Calculated properties

According to LDA (VWN), a two-dimensional crystal of VSSe (bilayer, 180° twist, Se on top of Se) has a magnetic moment of 0.0 μ_B/atom. At the RPBE level, VCsBr3 (P63/mmc) (remark: not the ground state) shows a magnetic moment of 0.6 μ_B/atom. At the WC level, IrCo (P-6m2) (3/3 SL) shows a magnetic moment of 0.8 μ_B/atom. At the r²SCAN level, iron monoboride (Pnma) shows a magnetic moment of 1.0 μ_B/atom. When it is measured, the saturation moment per atom is 0.56 μB (FeB type, bulk magnetic measurements). At the r2SCAN+rVV10 level, VCsI3 (P63/mmc) shows a magnetic moment of 0.6 μ_B/atom. At the BLYP level, FeCrCN (P3m1) (2/2 SL) shows a magnetic moment of 0.8 μ_B/atom. At the r²SCAN level, siderite (iron(II) carbonate) (R-3c) shows a magnetic moment of 0.8 μ_B/atom. At the GGA-PBEsol level, CoNi3Fe3Mn (Pmm2) (2/2 SL) shows a magnetic moment of 1.7 μ_B/atom. At the GGA-PBEsol level, NiFeB2 (Amm2) shows a magnetic moment of 0.2 μ_B/atom. According to r²SCAN, PtNiPdFe (P4/mmm) (1/1 SL) has a magnetic moment of 1.2 μ_B/atom. According to LDA (VWN), a two-dimensional crystal of cobaltous bromide (2L, parallel orientation, Br eclipsing Br) has a magnetic moment of 1.0 μ_B/atom. According to GGA-PBE, α-manganous sulfate has a magnetic moment of 0.8 μ_B/atom. At the GGA-PBE level, LaGdGe2Sn2 (I-4m2) (1 + 1 superlattice) shows a magnetic moment of 1.2 μ_B/atom. According to LDA, Zn2Mn6CN (P4/mmm) has a magnetic moment of 0.8 μ_B/atom. At the PBE+U level, VTiO4 (P-421m) (2/2 SL) shows a magnetic moment of 0.2 μ_B/atom. According to PBE+D3(BJ), a sheet of MnS2 (remark: not the ground state) has a magnetic moment of 1.0 μ_B/atom. According to GGA-PBEsol, ordered MnSb0.5As0.5 (P-3m1) (4/4 SL) has a magnetic moment of 1.3 μ_B/atom. At the r²SCAN level, Co8RuPd (P2/c) (2/2 SL) shows a magnetic moment of 1.6 μ_B/atom. At the GGA-PBE level, CrMoNi6 (P21/m) (2 + 2 superlattice) (remark: not the ground state) shows a magnetic moment of 0.2 μ_B/atom. At the GGA-PBE level, CuNi (P-3m1) shows a magnetic moment of 0.2 μ_B/atom. According to GGA-PBE, FeSrO2 (P4/mmm) has a magnetic moment of 0.7 μ_B/atom. At the GGA-PBEsol level, NiPt2Co (Pmmm) shows a magnetic moment of 0.8 μ_B/atom. According to HSE, MoVSSeTe2 (P3m1) (2/2 SL) has a magnetic moment of 0.2 μ_B/atom. According to LDA, a two-dimensional crystal of iron dibromide (bilayer, 0° twist, Br over deeper-lying Br) has a magnetic moment of 1.3 μ_B/atom.